Calculated properties

When Ga6Al2P7As (space group P3m1, no. 156) is calculated with HSE06@PBE, the calculated widest gap near the Fermi level is 1.996 eV and the calculated gap between filled and empty levels is 1.996 eV.

When neutral antisite Sn on the Ge sublattice in SnGeSi4 (space group Imm2, no. 44) (30-atom cell) is calculated with r²SCAN, the calculated widest gap near the Fermi level is 0.501 eV and the calculated gap between filled and empty levels is 0.501 eV.

We ran r2SCAN+D3(BJ) on Ba2ZnMoO6 (space group Fm-3m, no. 225) and found that its calculated widest gap near the Fermi level is 2.574 eV and its calculated gap between filled and empty levels is 2.574 eV.

We ran PBE0@PBE on a neutral Hf-on-Zr antisite (site 2 of 2) in Zr3HfO8 (space group Amm2) (24-atom cell) and found that its calculated widest gap near the Fermi level is 6.930 eV and its calculated gap between filled and empty levels is 6.930 eV.

When neutral antisite In on the Ga sublattice in In3GaSe4 (space group P3m1, no. 156) (32-atom cell) is calculated with PBE0@PBE, the calculated widest gap near the Fermi level is 1.707 eV and the calculated gap between filled and empty levels is 1.707 eV.

When Si substituting for Sb in K3SbSe4 (space group R3c, no. 161) (1 in 4) is calculated with RPBE+D3, the calculated widest gap near the Fermi level is 1.352 eV and the calculated gap between filled and empty levels is 0.000 eV.

We ran HSE06@PBE on neutral interstitial Sn in SnSi4C5 (space group I-4m2, no. 119) (50-atom cell) and found that its calculated widest gap near the Fermi level is 0.521 eV and its calculated gap between filled and empty levels is 0.342 eV.

When a neutral F interstitial defect in α-cristobalite GeO2 (space group P4_12_12, no. 92) (24-atom cell) is calculated with HSE06@PBE (remark: doubtful), the calculated widest gap near the Fermi level is 2.650 eV. When undoped GeO2 (rutile, P42/mnm) is measured, the band gap is 4.6 eV.

When As substituting for N in w-AlN (1 in 18) is calculated with PBE+D3(BJ), the calculated widest gap near the Fermi level is 2.933 eV and the calculated gap between filled and empty levels is 2.933 eV. Measurements on undoped AlN (2H, P63mc) find a band gap of 6.2 eV (direct).

When KAlSiO4 (space group P31c) is calculated with HSE06@PBE, the calculated widest gap near the Fermi level is 6.359 eV and the calculated gap between filled and empty levels is 6.359 eV.

We ran HSE on Al2CS (space group R3m, no. 160) (remark: doubtful: the step to a band edge, which was taken from another method's bands, may not hold here) and found that its calculated widest gap near the Fermi level is 1.744 eV and its calculated gap between filled and empty levels is 1.744 eV.

We ran PBEsol0 on a neutral Si monovacancy (site 2 of 4) in SiGe (space group P3m1, no. 156) (32-atom cell) (remark: doubtful: the cell, or its vacuum, may be too small for this result) and found that its calculated widest gap near the Fermi level is 1.157 eV and its calculated gap between filled and empty levels is 1.157 eV. In experiments on Si0.5Ge0.5 (alloy, amorphous), the optical gap is 1.45 eV (film, hydrogenated a-Si,Ge:H, about 50 at.% Ge, glow discharge, Tauc plot).